3C-SiC (F-43m), interstitial Pt, charge +2, no free-carrier scattering, 1e20 defects/cm³, 300 K, relaxation-time approximation; r2SCAN + T-matrix and Boltzmann transport (remark: this method missed its lab check on dopants that give free carriers; the defect's scattering is probably a little low; may not be converged in the phonon mesh); 50% accumulation frequency of the lattice thermal conductivity: 5.2 THz; phonon MFP Λ at κ_cum/κL = 50%: 98 nm
GaSb, vacancy on the Ga sublattice, BTE-RTA, T = 300 K, q = -3, n_def = 1e20 cm⁻³, carrier-phonon scattering not included; r2SCAN + T-matrix and Boltzmann transport (remark: this method missed its lab check on dopants that give free carriers; the defect's scattering is probably a little low; a lower structure may have been missed; this charge state may not be the stable one); 50% accumulation frequency of the lattice thermal conductivity: 0.90 THz; phonon MFP Λ at κ_cum/κL = 50%: 310 nm
wurtzite AlN (P63mc), As on Al's site, charge -1, 1 unpaired electron, no free-carrier scattering, 1e20 defects/cm³, 300 K, relaxation-time approximation; r2SCAN + T-matrix and Boltzmann transport (remark: this method missed its lab check on dopants that give free carriers; the defect's scattering is probably a little low; leaves out scattering by the defect's spin or reorientation); 50% accumulation frequency of the lattice thermal conductivity: 4.1 THz; phonon MFP Λ at κ_cum/κL = 50%: 67 nm
GaAs, substitutional Ni impurity at the Ga site (NiGa), neutral defect with 3 unpaired electrons, concentration 1 × 10²⁰ cm⁻³, T = 300 K, RTA; HSE06 (partly with r2SCAN force constants) + T-matrix and Boltzmann transport (remark: the same calculation in r2SCAN missed its lab check; leaves out scattering by the defect's spin or reorientation; from a small supercell, whose images affect the defect strongly); 50% accumulation frequency of the lattice thermal conductivity: 1.9 THz; phonon MFP Λ at κ_cum/κL = 50%: 120 nm
alpha-Al2O3 (R-3c), interstitial F, charge +1, no free-carrier scattering, 1e20 defects/cm³, 300 K, relaxation-time approximation; HSE06 (partly with r2SCAN force constants) + T-matrix and Boltzmann transport (remark: the same calculation in r2SCAN missed its lab check on dopants that give free carriers; the defect's scattering is probably a little low; may not be converged in the phonon mesh); 50% accumulation frequency of the lattice thermal conductivity: 4.5 THz; phonon MFP Λ at κ_cum/κL = 50%: 41 nm
AlAs, interstitial P (Pᵢ), BTE-RTA, T = 300 K, q = -1, n_def = 1e20 cm⁻³, carrier-phonon scattering not included; r2SCAN + T-matrix and Boltzmann transport (remark: this method missed its lab check on dopants that give free carriers; the defect's scattering is probably a little low); 50% accumulation frequency of the lattice thermal conductivity: 1.6 THz; phonon MFP Λ at κ_cum/κL = 50%: 190 nm
C (Fd3̄m), substitutional Te atom (TeC), charge state +1, 1 unpaired electron, free-carrier scattering neglected, defect concentration 1 × 10²⁰ cm⁻³, T = 300 K, RTA; r2SCAN + T-matrix and Boltzmann transport (remark: this method missed its lab check on dopants that give free carriers; leaves out scattering by the defect's spin or reorientation); 50% accumulation frequency of the lattice thermal conductivity: 12 THz; phonon MFP Λ at κ_cum/κL = 50%: 86 nm
zinc-blende BAs, interstitial W (Wᵢ), 1e20 neutral defects per cm³ at 300 K, in the relaxation time approximation; r2SCAN + T-matrix and Boltzmann transport (remark: this method missed its lab check; rough, as a distortion around the defect is nearly unstable); 50% accumulation frequency of the lattice thermal conductivity: 1.1 THz; phonon MFP Λ at κ_cum/κL = 50%: 1500 nm